Computed values

Within DFT (PBEsol), barium scandium oxide (Ba₂Sc₂O₅) (space group No. 12) is found to have an electron effective mass of 0.93 m_e.